We ran MS2 on barium indium phosphide (BaInP) in P3m1 and found that its theoretical bandgap energy is 0.65 eV.